First-principles data

Formula  Symmetry  Functional  Remark  RPBE adsorption energy of H relative to that of S [eV]
LuPt2B  P6222  RPBE  +1.32 eV and +1.70 eV on other faces  1.49
Ca3YPt4  I4/mmm  RPBE  +1.90 eV on another face  1.51